{"formula": "Ta10W6PdSe2", "sg": "I4/mmm", "xc": "r²SCAN", "magnetization M [μ_B/atom]": 0.0}